First-principles data

Crystal  Theory  Remark  Result
a-La₂O₃-Al₂O₃-ZrO₂ (molar ratio 69.8:18.9:11.3)  r2SCAN+rVV10  a learned potential made the glass  harmonic specific heat at 100 K 0.181 kJ/(kg K); harmonic specific heat at 150 K 0.256 kJ/(kg K); harmonic specific heat at 200 K 0.308 kJ/(kg K); harmonic specific heat at 250 K 0.345 kJ/(kg K); harmonic specific heat at 300 K 0.370 kJ/(kg K); harmonic specific heat at 400 K 0.401 kJ/(kg K)
amorphous La2Hf2O7  r2SCAN+rVV10  a learned potential made the glass  harmonic specific heat at 500 K 0.337 kJ/(kg K); harmonic specific heat at 600 K 0.346 kJ/(kg K)
amorphous Si51Ca22B14Al13 oxide  r2SCAN+rVV10  a learned potential made the glass  harmonic specific heat at 500 K 0.967 kJ/(kg K); harmonic specific heat at 600 K 1.03 kJ/(kg K)
a-SiO₂-CaO-Al₂O₃ (molar ratio 59.6:34:6.4)  r2SCAN+rVV10  a learned potential made the glass  harmonic specific heat at 100 K 0.286 kJ/(kg K); harmonic specific heat at 150 K 0.439 kJ/(kg K); harmonic specific heat at 200 K 0.561 kJ/(kg K); harmonic specific heat at 250 K 0.659 kJ/(kg K); harmonic specific heat at 300 K 0.738 kJ/(kg K); harmonic specific heat at 400 K 0.854 kJ/(kg K)
amorphous Nb35Ta7Te58 oxide  r2SCAN+rVV10  a learned potential made the glass  harmonic specific heat at 500 K 0.462 kJ/(kg K); harmonic specific heat at 600 K 0.478 kJ/(kg K)
a-Hf₀.₅La₀.₃₉Al₀.₁₁O₁.₄₃N₀.₂₁  r2SCAN+rVV10  a learned potential made the glass  harmonic specific heat at 100 K 0.137 kJ/(kg K); harmonic specific heat at 150 K 0.197 kJ/(kg K); harmonic specific heat at 200 K 0.243 kJ/(kg K); harmonic specific heat at 250 K 0.276 kJ/(kg K); harmonic specific heat at 300 K 0.299 kJ/(kg K); harmonic specific heat at 400 K 0.329 kJ/(kg K)
a-As₄₆Se₃₄Ge₂₀  r2SCAN+rVV10  a learned potential made the glass  harmonic specific heat at 100 K 0.219 kJ/(kg K); harmonic specific heat at 150 K 0.267 kJ/(kg K); harmonic specific heat at 200 K 0.291 kJ/(kg K); harmonic specific heat at 250 K 0.303 kJ/(kg K); harmonic specific heat at 300 K 0.311 kJ/(kg K); harmonic specific heat at 400 K 0.318 kJ/(kg K)
a-Te₅₈S₂₂Ge₂₀  r2SCAN+rVV10  a learned potential made the glass  harmonic specific heat at 100 K 0.187 kJ/(kg K); harmonic specific heat at 150 K 0.217 kJ/(kg K); harmonic specific heat at 200 K 0.232 kJ/(kg K); harmonic specific heat at 250 K 0.241 kJ/(kg K); harmonic specific heat at 300 K 0.247 kJ/(kg K); harmonic specific heat at 400 K 0.253 kJ/(kg K)
amorphous In63Sn37 oxide  r2SCAN+rVV10  a learned potential made the glass  harmonic specific heat at 100 K 0.161 kJ/(kg K); harmonic specific heat at 150 K 0.235 kJ/(kg K); harmonic specific heat at 200 K 0.292 kJ/(kg K); harmonic specific heat at 250 K 0.334 kJ/(kg K); harmonic specific heat at 300 K 0.364 kJ/(kg K); harmonic specific heat at 400 K 0.402 kJ/(kg K)
a-In₂O₃-GeO₂-ZnO (molar ratio 51.5:28.8:19.7)  r2SCAN+rVV10  a learned potential made the glass  harmonic specific heat at 500 K 0.456 kJ/(kg K); harmonic specific heat at 600 K 0.469 kJ/(kg K)
a-ZnO-In₂O₃-SiO₂-Ga₂O₃ (molar ratio 57.1:16.1:18.6:8.1)  r2SCAN+rVV10  a learned potential made the glass  harmonic specific heat at 100 K 0.211 kJ/(kg K); harmonic specific heat at 150 K 0.303 kJ/(kg K); harmonic specific heat at 200 K 0.373 kJ/(kg K); harmonic specific heat at 250 K 0.426 kJ/(kg K); harmonic specific heat at 300 K 0.465 kJ/(kg K); harmonic specific heat at 400 K 0.517 kJ/(kg K)
amorphous hafnium aluminum oxynitride (Al/(Hf+Al) = 0.2, N/(N+O) = 0.48)  r2SCAN+rVV10  a learned potential made the glass  harmonic specific heat at 100 K 0.113 kJ/(kg K); harmonic specific heat at 150 K 0.167 kJ/(kg K); harmonic specific heat at 200 K 0.211 kJ/(kg K); harmonic specific heat at 250 K 0.245 kJ/(kg K); harmonic specific heat at 300 K 0.271 kJ/(kg K); harmonic specific heat at 400 K 0.305 kJ/(kg K)
a-Si₀.₄₅C₀.₂₂N₀.₁₁H₀.₂₂ (2.372 g/cc)  r2SCAN+rVV10  a learned potential made the glass  harmonic specific heat at 500 K 1.09 kJ/(kg K); harmonic specific heat at 600 K 1.17 kJ/(kg K)
a-Al₂O₃-SiO₂-MgO-P₂O₅ (molar ratio 19.2:38.5:33.3:9)  r2SCAN+rVV10  a learned potential made the glass  harmonic specific heat at 100 K 0.266 kJ/(kg K); harmonic specific heat at 150 K 0.433 kJ/(kg K); harmonic specific heat at 200 K 0.573 kJ/(kg K); harmonic specific heat at 250 K 0.687 kJ/(kg K); harmonic specific heat at 300 K 0.780 kJ/(kg K); harmonic specific heat at 400 K 0.914 kJ/(kg K)
amorphous Zr31Ti28Al26Hf15 oxide  r2SCAN+rVV10  a learned potential made the glass  harmonic specific heat at 500 K 0.595 kJ/(kg K); harmonic specific heat at 600 K 0.619 kJ/(kg K)
a-Se₇₈Ga₂₂  r2SCAN+rVV10  a learned potential made the glass  harmonic specific heat at 100 K 0.226 kJ/(kg K); harmonic specific heat at 150 K 0.270 kJ/(kg K); harmonic specific heat at 200 K 0.291 kJ/(kg K); harmonic specific heat at 250 K 0.302 kJ/(kg K); harmonic specific heat at 300 K 0.308 kJ/(kg K); harmonic specific heat at 400 K 0.315 kJ/(kg K)
amorphous Fe59B32Co9  r2SCAN  a learned potential made the glass  harmonic specific heat at 100 K 0.223 kJ/(kg K); harmonic specific heat at 150 K 0.332 kJ/(kg K); harmonic specific heat at 200 K 0.405 kJ/(kg K); harmonic specific heat at 250 K 0.453 kJ/(kg K); harmonic specific heat at 300 K 0.487 kJ/(kg K); harmonic specific heat at 400 K 0.527 kJ/(kg K)
a-Si₀.₄C₀.₆ (2.815 g/cc)  r2SCAN+rVV10  a learned potential made the glass  harmonic specific heat at 100 K 0.151 kJ/(kg K); harmonic specific heat at 150 K 0.322 kJ/(kg K); harmonic specific heat at 200 K 0.489 kJ/(kg K); harmonic specific heat at 250 K 0.636 kJ/(kg K); harmonic specific heat at 300 K 0.759 kJ/(kg K); harmonic specific heat at 400 K 0.938 kJ/(kg K)
a-Al₂O₃-HfO₂ (molar ratio 41.8:58.2)  r2SCAN+rVV10  a learned potential made the glass  harmonic specific heat at 500 K 0.499 kJ/(kg K); harmonic specific heat at 600 K 0.521 kJ/(kg K)
a-Hf₀.₈₃Lu₀.₁₂Al₀.₀₅O₀.₇₇N₀.₇₇  r2SCAN+rVV10  a learned potential made the glass  harmonic specific heat at 500 K 0.291 kJ/(kg K); harmonic specific heat at 600 K 0.301 kJ/(kg K)
a-Se₈₄Ge₁₆  r2SCAN+rVV10  a learned potential made the glass  harmonic specific heat at 500 K 0.314 kJ/(kg K); harmonic specific heat at 600 K 0.316 kJ/(kg K)
a-In₂O₃-SiO₂-GeO₂ (molar ratio 56.2:34.4:9.4)  r2SCAN+rVV10  a learned potential made the glass  harmonic specific heat at 500 K 0.484 kJ/(kg K); harmonic specific heat at 600 K 0.502 kJ/(kg K)
a-Se₅₇Ge₃₅Sb₈  r2SCAN+rVV10  a learned potential made the glass  harmonic specific heat at 100 K 0.220 kJ/(kg K); harmonic specific heat at 150 K 0.261 kJ/(kg K); harmonic specific heat at 200 K 0.280 kJ/(kg K); harmonic specific heat at 250 K 0.290 kJ/(kg K); harmonic specific heat at 300 K 0.296 kJ/(kg K); harmonic specific heat at 400 K 0.302 kJ/(kg K)
a-Si₀.₉B₀.₁O₀.₄₇N₀.₉₉  r2SCAN+rVV10  a learned potential made the glass  harmonic specific heat at 100 K 0.181 kJ/(kg K); harmonic specific heat at 150 K 0.333 kJ/(kg K); harmonic specific heat at 200 K 0.475 kJ/(kg K); harmonic specific heat at 250 K 0.600 kJ/(kg K); harmonic specific heat at 300 K 0.706 kJ/(kg K); harmonic specific heat at 400 K 0.869 kJ/(kg K)
a-Te₆₆Ge₁₈Se₁₆  r2SCAN+rVV10  a learned potential made the glass  harmonic specific heat at 100 K 0.179 kJ/(kg K); harmonic specific heat at 150 K 0.202 kJ/(kg K); harmonic specific heat at 200 K 0.212 kJ/(kg K); harmonic specific heat at 250 K 0.217 kJ/(kg K); harmonic specific heat at 300 K 0.220 kJ/(kg K); harmonic specific heat at 400 K 0.223 kJ/(kg K)
a-HfO₂-Al₂O₃ (molar ratio 89.5:10.5)  r2SCAN+rVV10  a learned potential made the glass  harmonic specific heat at 100 K 0.119 kJ/(kg K); harmonic specific heat at 150 K 0.180 kJ/(kg K); harmonic specific heat at 200 K 0.230 kJ/(kg K); harmonic specific heat at 250 K 0.268 kJ/(kg K); harmonic specific heat at 300 K 0.296 kJ/(kg K); harmonic specific heat at 400 K 0.333 kJ/(kg K)
a-B₃₀C₃₅N₁₉Si₁₆ (2.620 g/cc)  r2SCAN+rVV10  a learned potential made the glass  harmonic specific heat at 500 K 1.22 kJ/(kg K); harmonic specific heat at 600 K 1.34 kJ/(kg K)
amorphous Si61Ca20La19 oxide  r2SCAN+rVV10  a learned potential made the glass  harmonic specific heat at 100 K 0.238 kJ/(kg K); harmonic specific heat at 150 K 0.354 kJ/(kg K); harmonic specific heat at 200 K 0.444 kJ/(kg K); harmonic specific heat at 250 K 0.516 kJ/(kg K); harmonic specific heat at 300 K 0.574 kJ/(kg K); harmonic specific heat at 400 K 0.658 kJ/(kg K)
amorphous Sb39Ge22Te39  r2SCAN+rVV10  a learned potential made the glass  harmonic specific heat at 100 K 0.178 kJ/(kg K); harmonic specific heat at 150 K 0.199 kJ/(kg K); harmonic specific heat at 200 K 0.208 kJ/(kg K); harmonic specific heat at 250 K 0.212 kJ/(kg K); harmonic specific heat at 300 K 0.214 kJ/(kg K); harmonic specific heat at 400 K 0.217 kJ/(kg K)
Co₅₇Ni₂₇B₁₆ metallic glass  r2SCAN  a learned potential made the glass; some cells are partly ordered  harmonic specific heat at 100 K 0.230 kJ/(kg K); harmonic specific heat at 150 K 0.321 kJ/(kg K); harmonic specific heat at 200 K 0.374 kJ/(kg K); harmonic specific heat at 250 K 0.407 kJ/(kg K); harmonic specific heat at 300 K 0.427 kJ/(kg K); harmonic specific heat at 400 K 0.451 kJ/(kg K)
amorphous C67H33 at 2.518 g/cm³  r2SCAN+rVV10  a learned potential made the glass; the glass is under strong stress  harmonic specific heat at 100 K 0.0932 kJ/(kg K); harmonic specific heat at 150 K 0.227 kJ/(kg K); harmonic specific heat at 200 K 0.393 kJ/(kg K); harmonic specific heat at 250 K 0.578 kJ/(kg K); harmonic specific heat at 300 K 0.772 kJ/(kg K); harmonic specific heat at 400 K 1.14 kJ/(kg K)
amorphous Ta44Al36Hf13Si7 oxide  r2SCAN+rVV10  a learned potential made the glass  harmonic specific heat at 100 K 0.144 kJ/(kg K); harmonic specific heat at 150 K 0.218 kJ/(kg K); harmonic specific heat at 200 K 0.278 kJ/(kg K); harmonic specific heat at 250 K 0.325 kJ/(kg K); harmonic specific heat at 300 K 0.361 kJ/(kg K); harmonic specific heat at 400 K 0.411 kJ/(kg K)